Mo3Ir (Pm-3n); r2SCAN+SOC; DOS within ~0.4 eV of E_F 1.049 states/eV per atom
Hg2SnGeP4 (I-4); r²SCAN; a-axis lattice constant 5.819 angstrom; c 11.29 angstrom; D_calc 6.224 g/cc; mean distance to the closest neighbouring atom 2.421 angstrom; average distance between P and its 4 nearest neighbours 2.498 angstrom
tetragonal In₄PtRh (P4/mmm, no. 123), SL with (m, n) = (1, 1); r²SCAN; average volume per atom 21.6 Å³/atom
monoclinic ordered YNiCuZn₀.₅Cd₀.₅ (Pm, no. 6), SL with (m, n) = (1, 1); PBEsol; DOS within ~0.4 eV of E_F 0.585 states/eV per atom